At the r²SCAN level, Ge$_{2}$N$_{2}$O (Cmc2$_{1}$) (-0.8% biaxial strain in the (001) plane) (remark: without LO-TO splitting) shows a highest zone-center phonon of 915 cm-1.